DFT results

With DFT-r2SCAN, we obtain for orthorhombic Ca2RuIrGe2 (Ibam) a wavelength of the dip in R(λ) of 470 nm and a R_min at the reflectivity dip of 36 %.